| formula | functional | remark | highest occupied level relative to the bulk valence band maximum [eV] | lowest empty level relative to the bulk conduction band minimum [eV] |
|---|---|---|---|---|
| Σ39 (752)[-111] symmetric tilt grain boundary in diamond-cubic Si | PBEsol | from thin grains and few k-points, so it can be tenths of an eV off | -0.06 | 0.20 |
| the (212) twin boundary in monoclinic HfO2 | PBEsol | from thin grains and few k-points, so it can be tenths of an eV off; the two grains' band edges are offset, which narrows the gap | -0.08 | 0.16 |
| (-211) twinning interface in monoclinic ZrO2 | PBEsol | from thin grains and few k-points, so it can be tenths of an eV off; the two grains' band edges are offset, which narrows the gap; a lower structure may exist | 0.01 | 0.14 |
| twin boundary on the (-301) plane of β-Ga2O3 | PBEsol | from thin grains and few k-points, so it can be tenths of an eV off | 0.16 | -0.27 |
| MgO (B1) Σ3(441)/(225)[1-10] ATGB | PBEsol | from thin grains and few k-points, so it can be tenths of an eV off; the two grains' band edges are offset, which narrows the gap | 0.78 | -0.99 |
| Σ11 (332)[1-10] symmetric tilt grain boundary in diamond-cubic C | PBEsol | from thin grains and few k-points, so it can be tenths of an eV off | -0.21 | -0.16 |